DFT results

When ordered Mg₀.₅Cd₀.₂₅Zn₀.₂₅Se (Cm, no. 8) ((001)-plane biaxial strain: +0.8%) is calculated with r2SCAN (remark: without LO-TO splitting), the ω_max(Γ) is 295 1/cm. When Rh₅Cd (P4/mmm, no. 123) (+1.2% strain applied along the [110] axis) is calculated with PET-OMAD-S (machine-learned potential) (remark: without LO-TO splitting), the ω_max(Γ) is 236 1/cm. We ran vdW-DF-C09 on SrPb₂Bi (P4/mmm, no. 123) (remark: doubtful: the differences between the cells may be largely numerical noise or rounding; without LO-TO splitting) and found that its ω_max(Γ) is 128 1/cm. We ran MACE-MPA-0 (machine-learned potential) on chalcopyrite CdGeP2 (I-42d) (-2% biaxial strain in the (110) plane) (remark: without LO-TO splitting) and found that its ω_max(Γ) is 339 1/cm. We ran HSE12s on Sc₆TaSbO₂ (Fm-3m, no. 225) (remark: without LO-TO splitting) and found that its ω_max(Γ) is 410 1/cm. When Pb₃P₄ (P-43m, no. 215) is calculated with LDA (remark: without LO-TO splitting), the ω_max(Γ) is 276 1/cm. When Co₂AlGe₂ (P-3m1, no. 164) is calculated with HSE06 (remark: without LO-TO splitting), the ω_max(Γ) is 358 1/cm. We ran PET-OMat-S (machine-learned potential) on Cd₂ZnSe₂Te (I-4m2, no. 119) (remark: without LO-TO splitting) and found that its ω_max(Γ) is 182 1/cm. When Ga₂TaSbO₈ (Cmmm, no. 65) is calculated with r2SCAN (remark: without LO-TO splitting), the ω_max(Γ) is 838 1/cm. We ran LDA on Ru (elemental ruthenium) (+1.5% strain applied along the [0001] axis) (remark: without LO-TO splitting) and found that its ω_max(Γ) is 249 1/cm. When Rb₂InAsI₆ (R3, no. 146) (at p = 1 GPa) is calculated with MACE-MPA-0+D3(BJ) (machine-learned potential) (remark: without LO-TO splitting), the ω_max(Γ) is 130 1/cm. We ran HISS on ZrAuCu₄ (F-43m, no. 216) (remark: without LO-TO splitting) and found that its ω_max(Γ) is 323 1/cm. We ran r2SCAN on Mg4SeTe3 (R3m) (-0.8% biaxial strain in the (0001) plane) (remark: without LO-TO splitting) and found that its ω_max(Γ) is 311 1/cm. We ran SevenNet-0 (machine-learned potential) on ordered Rb₀.₅Cs₀.₅ZnP (P-3m1, no. 164) (remark: without LO-TO splitting) and found that its ω_max(Γ) is 238 1/cm. When WC-type MoN (P-6m2) (+1.5% shear strain between [1-100] and [11-20]) is calculated with PBEsol (remark: without LO-TO splitting), the ω_max(Γ) is 515 1/cm. When K₂AuBr₂Cl₂ (Cmmm, no. 65) ((001)-plane biaxial strain: -1.5%) is calculated with PET-OMAD-S (machine-learned potential) (remark: without LO-TO splitting), the ω_max(Γ) is 280 1/cm. We ran PBEsol on TiAgF₆ (P-1, no. 2) ((001)-plane biaxial strain: +1.5%) (remark: without LO-TO splitting) and found that its ω_max(Γ) is 619 1/cm. When Pd₄PtAg₄ (I4/mmm, no. 139) (-2% strain applied along the [001] axis) is calculated with PBEsol (remark: without LO-TO splitting), the ω_max(Γ) is 187 1/cm. We ran PBEsol on SrAl₂O₄ (strontium monoaluminate) (P2₁/m, no. 11) (remark: without LO-TO splitting) and found that its ω_max(Γ) is 687 1/cm. When Cd₆TeS₅ (Cm, no. 8) is calculated with HSE06+D3(BJ) (remark: without LO-TO splitting), the ω_max(Γ) is 330 1/cm. When AlBiO₄ (Cmmm, no. 65) is calculated with r2SCAN (remark: without LO-TO splitting), the ω_max(Γ) is 721 1/cm. We ran r2SCAN on AcHgO₆I (P312, no. 149) ((0001)-plane biaxial strain: -3%) (remark: without LO-TO splitting) and found that its ω_max(Γ) is 725 1/cm. When BaRu₂AsP (I4mm, no. 107) is calculated with PBEsol (remark: without LO-TO splitting), the ω_max(Γ) is 372 1/cm. When Ti3VC2Ga2 (P3m1) is calculated with HSE06 (remark: without LO-TO splitting), the ω_max(Γ) is 685 1/cm.